formula, space group, system, functional, average volume per atom [Å^3/atom]
SbSeBr, P3m1, -, HSE06+D3, 30
CdZn3Se3Te, R3m, -, PBEsol, 25
orthorhombic TiNbMoCo, Imm2, -, r2SCAN+rVV10, 15
orthorhombic Sc4SbS2, Cmcm, -3% biaxial strain in the (001) plane, PET-OMAD-S (machine-learned potential), 19